Within GGA-PBEsol, a (10-10) film of BaCl2 (barium chloride) (~14 Å thick) is found to have a CBM depth below vacuum of 2.26 eV.
Within r²SCAN, the lutetium yttrium oxide LuYO3 (C2/m, monoclinic) is found to have a formation enthalpy of -3.85 eV per atom.
The (110) surface of zinc-blende TiC (F-43m) (10.0 Å film) was studied in HSE, where its CBM depth below vacuum equals 3.05 eV.
The (10-10) face of titanium tantalum carbide TiTaC2 (R-3m, rhombohedral) (5.4 Å thin film) was studied in GGA-PBEsol, where its γ_surf equals 4.17 J m⁻².
Within GGA-PBE, cubic NbBaO3 is found to have a polycrystalline Poisson's ratio ν (Hill average) of 0.277, a speed of sound (longitudinal, polycrystalline) of 6.604 km s⁻¹, a transverse sound velocity vt of the polycrystalline aggregate of 3.668 km s⁻¹ and a Debye temperature from elastic constants of 504.8 K.
Within GGA-PBE, the (11-20) face of Rb6PAs (P-6m2, hexagonal) (12.2 Å thin film) (remark: doubtful: the cells may differ in a second way, such as a distortion that only some of them made, so their differences needn't come from the stated change) is found to have a vacuum work function of 2.15 eV.
Within GGA-PBEsol, a (001) film of intermetallic PbBi (~13 Å thick) is found to have a vacuum work function of 3.92 eV.
A sheet of W2SeTe3 (Pm, monoclinic) (2 ML) was studied in r²SCAN (remark: doubtful), where its vacuum work function equals 4.84 eV.
Within PET-OMAD-S (machine-learned potential), Cd3SSeTe (Imm2) is found to have a lowest zone-center optical phonon frequency (negative if imaginary) of 33.24 cm^-1.
Within GGA-PBEsol, the (100) surface of FeSeS (Pmn21) (3.5 Å film) (remark: doubtful) is found to have a vacuum work function of 5.16 eV.
Within GGA-PBEsol, the (11-20) surface of Nb4C3 (R3m) (7.8 Å film) is found to have a vacuum work function of 3.78 eV.
Within revPBE, the (110) surface of MgAg (Pm-3m) (6.9 Å film) is found to have a vacuum work function of 3.54 eV.
Within GGA-PBEsol, Sr substituting for La in rock-salt LaP (Fm-3m) (1 in 16) is found to have a cell length a of 5.986 Å, an average distance from the impurity site to the 6 nearest atoms of 3.055 Å and a volumetric strain based on volume per atom of 0.398 %.
Within SevenNet-0 (machine-learned potential), Ti2TaPd3Si3 (Amm2) is found to have a Debye temperature from elastic constants of 294.0 K.
The (110) face of potassium indium sulfide KInS2 (I-42d, tetragonal) (10.1 Å thin film) was studied in HSE06@PBE, where its calculated bandgap equals 3.22 eV.
Within SevenNet-l3i5 (machine-learned potential), the tin germanide SnGe3 (R3m, rhombohedral) is found to have a mean atomic volume of 26.3 Å3/atom.
Within GGA-PBEsol, the (001) face of C49 zirconium disilicide (7.3 Å thin film) is found to have an average distance from each atom to its closest neighbor of 2.511 Å, a geometric slab thickness excluding atomic radii of 5.696 Å and a closest atom–atom distance of 2.380 Å.
Within TPSS, Ge2TeS (P4/mmm) is found to have a highest phonon frequency at q = 0 for the cell used in the calculation of 126.2 cm^-1.
Within GGA-PBEsol, a neutral germanium vacancy in chalcopyrite zinc germanium arsenide (I-42d, tetragonal) (simulation box of 32 atoms) is found to have an average nearest-neighbor outward relaxation at the defect site of -0.335 Å and a greatest distance moved by any host atom of 0.335 Å.
Within GGA-PBE, the (100) face of SnSiGe2 (Pmn21, orthorhombic) (H-terminated 8.2 Å slab) is found to have a calculated bandgap of 1.13 eV.
A neutral titanium vacancy (next to 6 N) in Ti4CN3 (Pm-3m, cubic) (32-atom cell, chemical potentials of the pure elements) was studied in GGA-PBEsol, where its defect formation enthalpy ΔHf equals 4.21 eV.
A neutral Si-on-Ge antisite in GeSi9 (R3m) (40-atom cell, Ge-rich) was studied in PET-OMat-S (machine-learned potential), where its defect formation enthalpy ΔHf equals -0.08 eV.
Within HSE06@PBE, the (001) surface of BaMoS4 (I41/a) (4.1 Å film) is found to have a calculated smallest direct gap of 2.871 eV.
Within r2SCAN+D3(BJ), a neutral Cu vacancy in vulcanite CuTe (Pmmn) (32-atom cell) is found to have an average nearest-neighbor outward relaxation at the defect site of -0.081 Å and a greatest distance moved by any host atom of 0.201 Å.